{"compound": "Si-I", "system": "gold at a substitutional site adjacent to germanium at a substitutional site (AuSi–GeSi), spin state with total moment 3 μB for defect charge 0 and 2 μB for defect charge -1, metastable form of the defect at charge -1", "method": "DD-r²SCAN", "remark": "the spin is unsure; the pair isn't bound at some charges; such values missed their lab check", "FWHM at 0 K of the luminescence from electron capture by a centre of charge 0 [eV]": 0.10, "PL FWHM (0 K, hole capture, initial charge -1) [eV]": 0.11}
{"compound": "3C-SiC", "space_group": "F-43m", "system": "Co on Si's site, net spin 0 μB at charge +1 and 1 μB at charge 0", "method": "HISS", "remark": "such values missed their lab check", "FWHM at 0 K of the luminescence from electron capture by a centre of charge +1 [eV]": 0.37, "PL FWHM (0 K, hole capture, initial charge 0) [eV]": 0.35}
{"compound": "monoclinic HfO2", "system": "tin atom occupying a hafnium lattice site adjacent to hydrogen at an interstitial site (Sn_Hf–H_i), spin state with total moment 1 μB for defect charge 0 and 0 μB for defect charge -1, metastable form of the defect at charge 0", "method": "r2SCAN", "remark": "one charge is never the lowest (negative U); it has rearranged away from the named sites; such values missed their lab check", "FWHM at 0 K of the luminescence from electron capture by a centre of charge 0 [eV]": 0.56}